| Formula | Space group | System | Theory | Remark | Result |
|---|---|---|---|---|---|
| In2BiS | R-3m | - | DFT-r2SCAN | doubtful: it relaxed to a cell whose proportions differ from the given one's by over 8% | density of states within about 0.2 eV of the Fermi level 0.428 states/eV per atom; mean Fermi velocity 8.053 10⁵ m/s; shear modulus (Hill average) 15.07 GPa; Young's modulus (Hill average) 41.35 GPa; elastic constant C11 70.38 GPa; elastic constant C12 47.22 GPa |
| arsenic pentaselenide | Fdd2 | - | optB88-vdW | - | hole mass (harmonic mean over directions) 1.902 m_e |
| YCu$_2$Zn$_3$ | P6/mmm | - | SOGGA | - | volume 15.2 Å³ per atom |
| CsCdHgGaSe$_4$ | C2 | - | SevenNet-0 (machine-learned potential) | - | volume 33.2 Å³ per atom |
| MnPtCu$_2$ | I4/mmm | +1.5% uniaxial strain along [110] | DFT-r2SCAN | - | mean transverse strain -0.504 % |
| BaLa$_2$Cu | P4mm | on the lattice of BaLa2Ag | DFT-PBEsol | - | resistivity from phonons at 300 K (in the basal plane) 103.9 μΩ cm; resistivity from phonons at 300 K (along c) 102.3 μΩ cm; electron-phonon coupling constant λ 1.087; electrons' mean free path at 300 K 1.648 nm |
| ZrCu2Sn | P63/mmc | - | MACE-MPA-0 (machine-learned potential) | - | lowest optical phonon at the zone centre (negative if imaginary) 85.28 cm⁻¹ |
| Fr$_2$NbSeCl$_5$ | I4mm | - | DFT-HSE06 | - | calculated smallest direct gap 2.764 eV |